{"compound": "V4GaGeC2", "space_group": "P-6m2", "system": "(11-20) surface, 5.9 Å film", "method": "r2SCAN+D3(BJ)", "E_surf [J/m2]": 3.1}
{"compound": "SrRh2Zn2", "space_group": "I4/mmm", "system": "(100) surface, 4.3 Å film", "method": "HSE06 hybrid DFT", "remark": "doubtful: it includes the strain energy of another functional's geometry", "E_surf [J/m2]": 1.1}
{"compound": "GaCaLiF6", "space_group": "P312", "system": "(11-20) facet, 10.2 Å film", "method": "PBEsol+D3(BJ)", "remark": "doubtful: it includes the strain energy of another functional's geometry", "E_surf [J/m2]": 0.9}
{"compound": "YbVO4", "space_group": "I41/amd", "system": "(100) surface, 10.5 Å film", "method": "DFT (PBEsol)", "E_surf [J/m2]": 0.6}
{"compound": "NiY3", "space_group": "Pnma", "system": "(001) facet, 9.4 Å film", "method": "PET-OMat-S (machine-learned potential)", "E_surf [J/m2]": 1.0}
{"compound": "Pb5S3Te2", "space_group": "R-3m", "system": "(010) facet, 6.5 Å film", "method": "r2SCAN meta-GGA", "E_surf [J/m2]": 0.5}
{"compound": "Ti6Ni2N", "space_group": "C2/m", "system": "(100) surface, 10.1 Å film", "method": "DFT (PBEsol)", "E_surf [J/m2]": 2.6}
{"compound": "AlIn3As4", "space_group": "P3m1", "system": "(11-20) facet, 10.5 Å film", "method": "r2SCAN+rVV10", "E_surf [J/m2]": 0.6}
{"compound": "RhRuHf2", "space_group": "Fm-3m", "system": "(110) facet, 9.1 Å film", "method": "DFT (PBEsol)", "E_surf [J/m2]": 2.0}
{"compound": "Cd5S2Se3", "space_group": "C2", "system": "(100) facet, 18.9 Å film", "method": "TM", "remark": "doubtful: it includes the strain energy of another functional's geometry", "E_surf [J/m2]": 0.7}
{"compound": "Zn4CuSc5", "space_group": "P4/mmm", "system": "(110) facet, 9.3 Å film", "method": "PET-MAD-S 1.6 (machine-learned potential)", "E_surf [J/m2]": 1.5}
{"compound": "Ni4Cr", "space_group": "I4/m", "system": "(001) facet, 6.9 Å film", "method": "MACE-MPA-0 (machine-learned potential)", "E_surf [J/m2]": 2.7}
{"compound": "Zn2CuY3", "space_group": "P4/mmm", "system": "(110) facet, 9.8 Å film", "method": "PET-OMAD-S (machine-learned potential)", "E_surf [J/m2]": 1.0}
{"compound": "RhCaSiN", "space_group": "P4/nmm", "system": "(100) facet, 5.8 Å film", "method": "HSE06 hybrid DFT", "remark": "doubtful: it includes the strain energy of another functional's geometry", "E_surf [J/m2]": 1.5}
{"compound": "Zn2Sr", "space_group": "P6_3/mmc", "system": "(10-10) facet, 15.0 Å film", "method": "HSE06 hybrid DFT", "remark": "doubtful: it includes the strain energy of another functional's geometry", "E_surf [J/m2]": 0.5}
{"compound": "Sc4GeS3", "space_group": "I4/mmm", "system": "(100) facet, 5.2 Å film", "method": "DFT (PBEsol)", "E_surf [J/m2]": 0.7}
{"compound": "CrAgBaTe3", "space_group": "P2_1/m", "system": "(001) facet, 9.5 Å film", "method": "WC", "remark": "doubtful: it includes the strain energy of another functional's geometry", "E_surf [J/m2]": 0.5}
{"compound": "MoV3", "space_group": "Immm", "system": "(100) facet, 9.0 Å film", "method": "DFT (PBEsol)", "E_surf [J/m2]": 3.2}
{"compound": "SnGeO4", "space_group": "Pmmm", "system": "(001) facet, 9.8 Å film", "method": "DFT-LDA", "remark": "doubtful: it includes the strain energy of another functional's geometry", "E_surf [J/m2]": 1.3}
{"compound": "Ir3Zn", "space_group": "I4/mmm", "system": "(100) surface, 3.8 Å film", "method": "vdW-DF", "remark": "doubtful: it includes the strain energy of another functional's geometry", "E_surf [J/m2]": 2.2}
{"compound": "Ni3PtCo", "space_group": "R3m", "system": "(11-20) facet, 3.9 Å film", "method": "HSE06 hybrid DFT", "remark": "doubtful: it includes the strain energy of another functional's geometry", "E_surf [J/m2]": 1.7}
{"compound": "SnIn4Mg4", "space_group": "I4/mmm", "system": "(001) facet, 8.8 Å film", "method": "r2SCAN+SOC", "E_surf [J/m2]": 0.6}
{"compound": "PdMgSrBa", "space_group": "R3m", "system": "(11-20) facet, 11.4 Å film", "method": "AM05", "E_surf [J/m2]": 0.5}
{"compound": "Zn3Au4Ni", "space_group": "P4/mmm", "system": "(110) facet, 8.8 Å film", "method": "AM05", "remark": "doubtful: it includes the strain energy of another functional's geometry", "E_surf [J/m2]": 1.4}